First-principles data

r2SCAN predicts that rhombohedral Sn2Rb2O3 in No. 166 has a static dielectric constant of 9.0.
r2SCAN predicts that TiAs2O7 in P21/c has a static dielectric constant of 13.3.
r²SCAN and HSE06 gives rhombohedral gadolinium aluminate in No. 167 a static dielectric constant of 29.3. In the lab, GdAlO3 (orthorhombic, Pnma) shows a static permittivity of 19.5 (microwave frequencies).
r²SCAN+U and HSE06 gives YMnF7 in P21/c a static dielectric constant of 7.5.